DFT results

- Ni₅Pt (131) [Cmmm]: r²SCAN surface energy 1.94 J/m²
- LiMg2IO6 [R3], (0001) surface: r²SCAN (remark: may be polar) surface energy 1.00 J/m²
- Ir2NbAl [I4/mmm], (213) surface: r²SCAN surface energy 2.30 J/m²
- dicobalt boride (112) [I4/mcm]: r²SCAN surface energy 2.77 J/m²
- Cs₃TlBi₂ (010) [Ibam]: r2SCAN+rVV10 surface energy 0.17 J/m²
- Cs2Si2Se5 [C2/c], (010) surface: r2SCAN+rVV10 surface energy 0.20 J/m²
- YTeF (110) [Cmcm]: r²SCAN surface energy 0.45 J/m²
- C14 SrMg2 [P63/mmc], (10-10) surface: r²SCAN surface energy 0.59 J/m²
- Pd5Te6 [C2/m], (10-1) surface: r²SCAN surface energy 0.36 J/m²
- Ag₁₆SnGe₇O₂₄ (311) [P1]: r²SCAN surface energy 0.60 J/m²
- Rh₃Pt (110) [I4/mmm]: r²SCAN surface energy 2.49 J/m²
- Ba₁₆PrAg₈Sc₇O₃₂ (111) [I4/mmm]: r²SCAN surface energy 0.82 J/m²
- TiFeNi₁₄ (001) [P4/mmm]: r²SCAN surface energy 2.50 J/m²
- CsBC₂F₈ (111̄) [P2₁/m]: r²SCAN surface energy 0.09 J/m²
- Si2BSb [I-42d], (112) surface: r²SCAN surface energy 1.12 J/m²
- Ba₃O (101̄1) [R3̄]: r²SCAN surface energy 0.12 J/m²